{"compound": "triclinic SnCoF₄", "space_group": "P-1", "method": "r2SCAN+U", "elastic constant C45 [GPa]": -3.1, "elastic constant C46 [GPa]": -2.1, "elastic constant C56 [GPa]": -6.7}
{"compound": "Zr9Mo4Si", "space_group": "P63/mmc", "method": "r²SCAN", "bare intraband plasma frequency ħω_p [eV]": 1.86, "smallest principal value of unscreened ħω_p [eV]": 1.45, "lowest plasmon energy ħω_pl [eV]": 17.55, "plasmonic quality factor −ε_1/ε_2 at 633 nm": 0.01, "solar absorptance of an opaque sample [%]": 39, "visible light transmittance of a 10 nm film [%]": 16}